DFT results

Compound, System, Theory, Remark, ¹⁷O QCC (C_Q) [MHz], EFG asymmetry parameter η
amorphous InGaZnO4, "O atom (neighbours Ga at 2.03 Å (which has 5 O), In at 2.04 Å (4 O), In at 2.22 Å (6 O); 2.34 Å from the defect) at an O vacancy (charge +2; the missing O was bonded to 2 In and 1 Ga; nearest metals In at 2.3 Å, In at 2.5 Å, Ga at 3.0 Å, In at 3.2 Å and Ga at 3.4 Å)", r2SCAN, such values missed their lab check; a learned potential made the glass, 4.59, 0.71